First-principles data

With r²SCAN+rVV10, we obtain for Li<sub>3</sub>GdF<sub>6</sub> (P2<sub>1</sub>/m, #11) a crystal density of 4.57 g/cm^3, an E<sub>hull</sub> (compound itself excluded from the hull) of 77 meV/atom and an atomization energy per atom of 5.08 eV/atom.
With r2SCAN, we obtain for Cu<sub>4</sub>TiS<sub>4</sub> (P-43m, #215) an ion-clamped dielectric constant (r²SCAN) of 9.01.
With PBE, we obtain for boron subphosphide (B<sub>6</sub>P) (R-3m, #166) a crystal density of 2.59 g/cm^3, an E<sub>hull</sub> (compound itself excluded from the hull) of -174 meV/atom and an atomization energy per atom of 6.15 eV/atom. As measured, it has a density of 2.6 g/cm³ (rhombohedral).
Calculations on GdPt<sub>5</sub> (P6/mmm, #191) with r2SCAN yield a G-modulus of 79.6 GPa and an elastic modulus of 211 GPa.